At the RPBE//rev-vdW-DF2 level, the reaction SiHCl3* → SiHCl2* + Cl* on Si-terminated PtSi(011) (axes b < a < c) precovered with 15.8 Si per nm² (1.58 nm² cell) (remark: not checked against measurements; the surface itself rearranges; the layer rearranges into a lower form than its reference; the layer rearranges into a higher form than its reference, and a lower one may exist; the search may have missed a lower arrangement of the layer) shows a Δ_rE for separately adsorbed species of -1.09 eV.
At the rev-vdW-DF2 level, the reaction dmap* → CH3N(CH2)CH2CH(CH3)O* + H* on Al/Cu-terminated θ-CuAl2(101) (dmap: 1-dimethylamino-2-propoxide) (remark: not checked against measurements; the surface itself rearranges) shows a Δ_rE for separately adsorbed species of 0.52 eV.
According to RPBE//rev-vdW-DF2, CH3CH2OH(ads) → CH3CHOH(ads) + H(ads) on Ru(0001) at a CH3 precoverage of 5.9 nm⁻² (surface cell area 1.02 nm²) (remark: not checked against measurements) has a Δ_rE for separately adsorbed species of 0.35 eV.
According to rev-vdW-DF2 on r2SCAN+rVV10 geometries, the reaction W-O + H2O → W-OH + H-O of one molecule with one W-O bond in WO3 in non-crystalline form (mean from a sample of 3 typical bonds) (remark: the same calculation in r2SCAN+rVV10 missed its lab check on reaction energies; a learned potential made the glass; its cells are open ones, with large voids; the search is unsure in glasses with a metal; at some sites the attacked bond doesn't fully break) has an overall reaction energy from the free gas molecule and guest-free glass to the product (negative if downhill) of 0.07 eV.
At the r2SCAN+rVV10 level, the reaction Si-H + CH3OH → Si-OCH3 + H2 of one molecule with one Si-H bond in hydrogenated amorphous silicon (a-Si:H) containing 10% hydrogen (H12Si108 supercell) (d(Si–H) = 1.5 Å, site selected for a low-lying TS, Si attacked (Si–H 1.50 Å, Si–Si 2.32, 2.36, 2.37 Å), H leaving (bonded to 1 Si)) (remark: this method missed its lab check on reaction energies; a learned potential made the glass; some cells of the glass have a lower form) shows a ΔE_r (free gas + empty glass → reacted glass + free gaseous byproduct, < 0 if favorable) of -0.72 eV.
At the RPBE//rev-vdW-DF2 level, PH* dissociation to H* and P* on the Si-terminated Mo5Si3(110) surface (remark: not checked against measurements) shows a Δ_rE for separately adsorbed species of -0.64 eV.
According to optB88-vdW//rev-vdW-DF2, the surface step MoO2I2* + H* → MoO2I* + HI* on the (111) face of molybdenum (remark: this method puts whole depositions too far uphill; a bond is so stretched that an adsorbate may be little more than its pieces; a pose with a barely broken bond is lower) has a Δ_rE for separately adsorbed species of 2.32 eV.
According to r2SCAN+rVV10//rev-vdW-DF2, the reaction AlCpCl* → AlCl* + (Cp)* on Al/Ru-terminated RuAl(110) (remark: this method puts whole depositions too far uphill; an adsorbate's ring lies on the surface, and has nearly left its metal; the slab's lower magnetic state isn't used) has a Δ_rE for separately adsorbed species of -0.44 eV.
At the rev-vdW-DF2 on r2SCAN+rVV10 geometries level, the reaction La-O + HCl → La-Cl + H-O of one molecule with one La-O bond in LaAlO3 in non-crystalline form (for one 2.43 Å bond chosen as representative, with 8 O around the La under attack and 4 La around the leaving O, at 103°, 105° and 110° to the bond) (remark: the same calculation in r2SCAN+rVV10 missed its lab check on reaction energies; a learned potential made the glass; other bonds change too; the search is unsure in glasses with a metal; the molecule falls apart with no barrier; the attacked bond doesn't fully break; includes a lasting rearrangement of the glass) shows an overall reaction energy from the free gas molecule and guest-free glass to the product (negative if downhill) of -0.22 eV.
According to RPBE//rev-vdW-DF2, the surface reaction Mo((CH3)3CN)2(NH3)* → Mo((CH3)3CN)2(NH2)* + H* on β-Mo2N(001) with mixed Mo/N termination (remark: this method puts whole depositions too far uphill; the program warned about an electronic state) has a Δ_rE for separately adsorbed species of -0.44 eV.
At the r2SCAN+rVV10//rev-vdW-DF2 level, the CH2C(CH2)NH* → CH2C(CH2)N* + H* step on a η2-CuAl(001) slab with Al/Cu termination, Miller indices referred to axes b < c < a (remark: not checked against measurements) shows a Δ_rE for separately adsorbed species of 0.46 eV.
At the rev-vdW-DF2 level, the reaction HCHO* → HCO* + H* on Rh(111) precovered with 11.9 F per nm² (1.01 nm² cell) (remark: not checked against measurements; an adsorbed state may be short-lived) shows a Δ_rE for separately adsorbed species of 1.08 eV.
According to optB88-vdW//rev-vdW-DF2, the reaction Ni(dmap)2* → Ni(dmap)* + dmap* on Ni/Si-terminated NiSi(010) (axes b < a < c) (dmap: 1-dimethylamino-2-propoxide) (remark: this method puts whole depositions too far uphill) has a Δ_rE for separately adsorbed species of -2.00 eV.
According to RPBE//rev-vdW-DF2, the reaction HfCp2N* → HfCp2* + N* on Hf/N-terminated HfN(100) (remark: this method puts whole depositions too far uphill; an adsorbate's ring lies on the surface, and has nearly left its metal) has a Δ_rE for separately adsorbed species of 2.10 eV.
At the rev-vdW-DF2//r2SCAN+rVV10 level, the reaction SiCl3* → SiCl2* + Cl* (decomposition of an adsorbed fragment; the group's Cl moves to a surface Ge atom that is two bonds from its site, and its Si atom bonds to a surface Ge atom that is two bonds from its site) at the two atoms of one dimer (Ge-SiCl3 and Ge-Cl) on otherwise clean Ge(001)-2×1 (2.56 nm² cell) (remark: not checked against measurements) shows an energy of reaction to the product, lowest-energy site found of 0.11 eV.
At the RPBE//r2SCAN+rVV10 level, the etch step *TaBr + *Br → TaBr2(g) (the Ta is an adatom, and takes Br from the terrace) on Ta(110) with 0.8×10¹⁴ Br/cm² on its terrace (1.23 nm² surface cell) (remark: not checked against measurements; its electronic state is in doubt) shows a reaction energy to the adsorbed products, before desorption of 0.28 eV.